First-principles data

## monoclinic MoSe2Te6W3 (No. 6)
PBE+D3(BJ) results
enthalpy of formation: -0.21 eV/atom

## vanadium(IV) sulfide (VS2), freestanding sheet, +3% in-plane uniaxial strain perpendicular to the shortest lattice vector
revPBE results
work function φ: 5.52 eV

## monoclinic Al2Ga4N3PSb2 (No. 6), +0.8% uniaxial deformation along [001]
PBEsol results
a: 6.972 Å
unit-cell parameter b: 3.331 Å
cell length c: 9.442 Å
D_calc: 4.924 g/cc
average distance from each atom to its closest neighbor: 2.083 Å
shortest Sb–X distance (X in the first shell): 2.553 Å

## orthorhombic yttrium orthotantalate (YTaO4) (No. 65)
LAK results
remark: doubtful
electron effective mass: 0.94 m₀